Simulation summary

r2SCAN meta-GGA run on amorphous InGaZnO4 of low density (5.24 g/cm³), In atom (bonded to 5 O; 3.85 Å from the defect) at interstitial H (charge +1; as a hydroxyl; nearest metals Ga at 2.4 Å, Zn at 2.5 Å, In at 2.9 Å, Zn at 2.9 Å and Zn at 3.0 Å) (remark: not checked against measurements; a learned potential made the glass; includes a lasting rearrangement of the glass; without the cell's charged background, about 0.2 eV higher per unit of positive charge; with the core hole its sign may differ) finished: initial-state In 1s binding-energy shift (relative to its element's mean in the defect-free film) = 0.35 eV, initial-state In 1s binding-energy shift (relative to the same atom without the defect) = 0.04 eV